First-principles data

intermetallic MgZrIrRh [F-43m, No. 216] was studied in HSE06, where its ΔEf equals -1.0 eV per atom. Within HISS, Pb2SnSSe2 [P-3m1, No. 164] ((10-10) biaxial strain, ε∥ = +2%, ε⊥ = 0) is found to have a calculated Eg of 0.5 eV. Within PBEsol, KNaTeBrCl5 [P1, No. 1] is found to have a bulk elastic modulus of 11 GPa. Within GAM, ordered In0.5Al0.5 [Cmcm, No. 63] is found to have an average electron speed at the Fermi level of 11.80 10⁵ m/s.